Calculated properties

Pd substituting for Ag in Zr3Ag (Pm-3n) (25% Pd) was studied in AM05+SOC, where its density of states N(E) averaged over approximately EF ± 0.4 eV equals 1.185 states/eV per atom.